Computed values

tetragonal LaYRh4Si4 (space group P4/mmm, no. 123), point defect Rh_La×, supercell size: 40 atoms, reference: pure elements | r²SCAN | defect formation energy: 2.93 eV
tetragonal Ta3S2 (space group I4/mmm, no. 139), point defect O_i×, supercell size: 25 atoms, reference: pure elements | rVV10 | defect formation energy: -1.73 eV